When Mo4AsP7 (space group P1) is calculated with HSE06 (remark: doubtful: it includes the strain energy of another functional's geometry), the excess enthalpy over a mechanical mixture of Cmc21 MoP2 and Cmc21 MoAs2 is -0.351 meV atom⁻¹.

When Ni6Zn2Ge (10-10) (space group P-62m) (thickness t = 17.6 Å) is calculated with HSE06, the theoretical band gap is 0.0 eV.

We ran r²SCAN on a neutral Al vacancy in Y3Al2 (space group P4/mbm) (30-atom cell) and found that its density of states within about 0.4 eV of the Fermi energy is 1.053 states/eV per atom.

When Re substituting for Mo (8-fold site) in a sheet of MoSTe (1 in 12) is calculated with r²SCAN, the lattice parameter a is 3.362 Å, the cell length b is 5.833 Å, the distance between the outermost atomic planes is 3.673 Å, the ⟨d⟩ from the doped site to its 2 NNs is 2.348 Å and the change in the in-plane area per atom is 0.360 %.